{"compound": "a-InGaZnO4", "system": "O atom (neighbours Ga at 1.89 Å (which has 5 O), Zn at 2.11 Å (4 O), In at 2.18 Å (6 O), In at 2.20 Å (6 O)), melt-quench model no. 4, without defects, 1 eV smearing, energy calibration from the experimental ZnO peak position", "method": "r2SCAN with half a core hole", "remark": "such values missed their lab check; a learned potential made the glass", "onset of the O K-edge absorption (where the cross-section reaches 0.25 Mb) [eV]": 531.76, "centroid of the O K-edge absorption (over 528 to 548 eV) [eV]": 539.00, "peak energy of the O K-edge absorption (1st of 3 peaks) [eV]": 534.1, "peak energy of the O K-edge absorption (2nd of 3 peaks) [eV]": 536.6, "peak energy of the O K-edge absorption (3rd of 3 peaks) [eV]": 539.1}